PBE0-D3(BJ)//ωB97X-D3(BJ) run on the gas-phase silylation RhCl(CO)2 + Si2Cl6 → Rh(SiCl3)(CO)2 + SiCl4 (remark: not checked against measurements) finished: ΔHr(T = 298 K) = -71.4 kJ mol⁻¹
r2SCAN-D4//ωB97X-D3(BJ) run on the gas-phase oxidative addition IrCp(CO) + SiH4 → IrH(SiH3)Cp(CO) (remark: the same calculation in ωB97M-V missed its lab check on transition metals' reaction enthalpies; strong spin-orbit coupling is left out) finished: ΔHr(T = 298 K) = -286.5 kJ mol⁻¹
ωB97M(2)//PBE0-D3(BJ) run on gas-phase reaction RuF6 + H2 → RuHF5 + HF (remark: not checked against measurements; a species has a lower, rearranged form) finished: 298 K reaction enthalpy = -26.1 kJ mol⁻¹
CCSD(T)//PBE0-D3(BJ) run on the gas-phase reaction cyclo[C(CH(CH3)2)CH2CH2C(CH3)CHCH] → cyclo[C(CH(CH3)2)CHCH2C(CH2)CHCH] + H2 (remark: not checked against measurements) finished: ΔHr(T = 298 K) = 116.8 kJ mol⁻¹
PBE0-D3(BJ)//ωB97X-D3(BJ) run on the gas-phase reaction HfCp2Cl2 + cyclo[NHSiH2NHSiH2] → Hf(cyclo[NSiH2NHSiH2])Cp2Cl + HCl, second reactant: a molecular model of a silazane ring of two Si; surface modeled: silicon nitride (remark: not checked against measurements; a structure keeps a stray imaginary mode) finished: ΔHr(T = 298 K) = 66.3 kJ mol⁻¹
CCSD(T)//PBE0-D3(BJ) run on gas-phase reaction SiCl3N(CH3)2 → CH3NCH2 + SiHCl3 (remark: not checked against measurements) finished: ΔHr(T = 298 K) = 164.2 kJ mol⁻¹
PW6B95-D3(BJ)//ωB97X-D3(BJ) run on gas-phase ligand exchange Al(CH3CH(CH3)O)(CH3)2 + SiH3N(CH3)2 → Al(CH3CH(CH3)O)(N(CH3)2)(CH3) + SiH3CH3 (remark: not checked against measurements) finished: ΔHr(T = 298 K) = -39.9 kJ mol⁻¹
r2SCAN-D4//PBE0-D3(BJ) run on gas-phase reaction MoOF2 → MoOF + F finished: ΔHr(T = 298 K) = 544.6 kJ mol⁻¹
PBE0-D3(BJ)//ωB97X-D3(BJ) run on gas-phase formation of MoHF5 and SiH3SiH2F from MoF6 and Si2H6 via ligand exchange (remark: not checked against measurements) finished: ΔHr(T = 298 K) = 4.2 kJ mol⁻¹
ωB97M(2)//PBE0-D3(BJ) run on gas-phase reaction VO(OiPr)3 → VO(OH)(OiPr)2 + propene (remark: not checked against measurements) finished: 298 K reaction enthalpy = 80.3 kJ mol⁻¹
ωB97M-V//PBE0-D3(BJ) run on gas-phase reaction In(iPr-amd)3 + H2O → In(OH)(iPr-amd)2 + HiPr-amd, iPr-amd: N,N'-diisopropylacetamidinato (remark: not checked against measurements) finished: 298 K reaction enthalpy = 52.5 kJ mol⁻¹, ΔrG (298 K, 1 bar) = 27 kJ mol⁻¹, ΔrG (500 K, 1 bar) = 9 kJ mol⁻¹, ΔrG (700 K, 1 bar) = -9 kJ mol⁻¹
CCSD(T)//ωB97X-D3(BJ) run on the gas-phase insertion SiH2Cl2 + SiF2 → SiH2ClSiClF2 finished: ΔHr(T = 298 K) = -127.2 kJ mol⁻¹
PBE0-D3(BJ)//ωB97X-D3(BJ) run on gas-phase reaction of Rh(CH2CHCH2)(CO) with HI giving the oxidative-addition product RhH(CH2CHCH2)I(CO) (remark: the same calculation in ωB97M-V missed its lab check on transition metals' reaction enthalpies) finished: ΔHr(T = 298 K) = -149.5 kJ mol⁻¹
r2SCAN-D4//PBE0-D3(BJ) run on gas-phase reaction SiH3(NEt2) + H2O → SiH2(NEt2)(OH) + H2 finished: 298 K reaction enthalpy = -101.6 kJ mol⁻¹
PBE0-D3(BJ)//ωB97X-D3(BJ) run on gas-phase formation of Al(C2H5)2Cl and SiH2ClCH2CH3 from Al(C2H5)3 and SiH2Cl2 via ligand exchange (remark: not checked against measurements) finished: ΔHr(T = 298 K) = -96.1 kJ mol⁻¹
PW6B95-D3(BJ)//ωB97X-D3(BJ) run on the gas-phase protolysis MoCp(CO)2(NO) + HCOOH → Mo(HCOO)(CO)2(NO) + CpH (remark: the same calculation in ωB97M-V missed its lab check on transition metals' reaction enthalpies) finished: ΔHr(T = 298 K) = 97.7 kJ mol⁻¹